First-principles data

B substituting for Mo in amorphous MoN, avg. over sites by PBEsol on r²SCAN geometries (remark: not checked against measurements; a learned potential made the glass; other atoms move most in some hops; some hops don't start from their lowest state; the glass settled further at some sites; sites were chosen for an easy hop of the host's atom) → vacancy-mediated migration barrier into an adjacent Mo vacancy 0.61 eV